Calculated properties

ZrSe3 monolayer in contact with NiTe2
functional: r2SCAN+rVV10 with HSE06 band edges
remark: this method failed a lab check: a barrier's change between two contacts, against spectra
Ec − EF at the interface: 0.469 eV
EF − Ev at the interface: 0.755 eV

WSe2(0001) deposited on Li2PdO2(011)
functional: r2SCAN+rVV10
work of interfacial separation: 0.43 J m-2
shortest distance across the interface: 2.64 Å
interfacial dipole: 0.43 eV